Computed values

Formula	Symmetry	System	Functional	Remark	Result
Te3SeO8	#5	-	hybrid DFT (HSE06)	doubtful: it includes the strain energy of another functional's geometry	energy relative to the composition-weighted average of TeO2 and SeO2 in their P41212 forms 0.479 meV per atom
Sr3CoC3N3	P63/m	Fe substituting for Co, 1 in 4	hybrid DFT (HSE06)	-	unit cell dimension a 8.675 Å; lattice constant c 5.400 Å; mean dopant-site bond length (CN = 3) 1.756 Å; lattice volume change on a per-atom basis 0.287 %
Hf3TiS7Se	Cm	neutral S vacancy (site 6 of 7), 36-atom cell	DFT (LDA)	-	total magnetic moment per cell 0.004 μB; largest local magnetic moment (spin contribution) 0.002 μB
Sc3URe8	#156	-	DFT (LDA)	-	magnetization M 0.03 μB per atom